DFT results

trigonal Hf4TiTa5Si6 in P3, No. 143 | PBE | near-Fermi-level density of states (DOS, window half-width ≈ 0.4 eV) 0.663 states/eV per atom
orthorhombic Nb3CN2 in Immm, No. 71 | PBE | near-Fermi-level density of states (DOS, window half-width ≈ 0.4 eV) 0.435 states/eV per atom | ΔE vs. Pmmn order -14.24 meV per atom
Ag3CuAl8 in C222, +0.8% biaxial strain in the (001) plane | PBE (remark: doubtful) | near-Fermi-level density of states (DOS, window half-width ≈ 0.4 eV) 0.336 states/eV per atom | energy difference ΔE with respect to the unstrained lattice 0.938 meV per atom
orthorhombic SrInGe in Pnma, No. 62, +1% uniaxial strain along [100] | revPBE | near-Fermi-level density of states (DOS, window half-width ≈ 0.4 eV) 0.342 states/eV per atom
FePt2Ni9 in P4/mmm | LDA | near-Fermi-level density of states (DOS, window half-width ≈ 0.4 eV) 1.319 states/eV per atom | spin polarization near the Fermi level -45.37 % | maximum local spin moment 2.716 μ_B
hexagonal NbMo2N3 in P-6m2, No. 187 | r²SCAN | near-Fermi-level density of states (DOS, window half-width ≈ 0.4 eV) 0.422 states/eV per atom | ΔE vs. P-3m1 order 2.904 meV per atom
orthorhombic TaVNbCN2 in Amm2, No. 38, +3% biaxial strain in the (010) plane | PBEsol | near-Fermi-level density of states (DOS, window half-width ≈ 0.4 eV) 0.295 states/eV per atom | energy difference ΔE with respect to the unstrained lattice 32.63 meV per atom | half-trace of the in-plane stress tensor (compression negative) 15.82 GPa
hexagonal W2MoReS8 in P-6m2, No. 187, +3% shear strain between [1-100] and [11-20] | r2SCAN+D3(BJ) | near-Fermi-level density of states (DOS, window half-width ≈ 0.4 eV) 0.287 states/eV per atom | energy difference ΔE with respect to the unstrained lattice 3.292 meV per atom | τ 1.970 GPa